DFT results

| formula | space group | system | method | work function [eV] |
|---|---|---|---|---|
| Y₄AgZn(110) slab | #123 | 7.5 Å slab | DFT-LDA | 3.30 |